Computed values

- hydrogen interstitial (H_i) in amorphous In-Ti oxide with In:Ti = 5:1, 155-atom supercell, sample 1: HSE06 (relaxed in HSE06) + transition-state theory with r2SCAN prefactors (remark: a learned potential made the glass; the activation energy is too high, to judge by measurements on In-Ga-Zn oxides; the highest saddle's energy is only estimated) activation energy of the defect's diffusivity (charge +1, 100 to 400 °C) 1.31 eV, log10 of the diffusivity's Arrhenius prefactor in cm²/s (charge +1, 100 to 400 °C) -0.9